Crystal	Symmetry	Case	Method	Average DOS within approximately ±0.4 eV of the Fermi level [states/eV per atom]
hexagonal Cu<sub>5</sub>Zr	P6/mmm	Hf<sub>Zr</sub> center, 1 of 6 replaced	optB88-vdW	0.693